Crystal; Space group; Functional; Remark; Pt2Cu4Al–Co2Cu4Al mixing energy (R3m endmembers as reference) [meV per atom]
Al2CoCu8Pt3; #6; HSE06; doubtful; -36.30